DFT results

Y2PTe (R3m), Zr_Y defect (3-fold site), site fraction 1/14
functional: HSEsol
D(E) averaged from about 0.4 eV below to about 0.4 eV above EF: 0.348 states/eV per atom

BaV2CoO8(10-10) surface (P-3), t_film = 13.4 Å
functional: GGA-PBEsol
computed band gap: 0.00 eV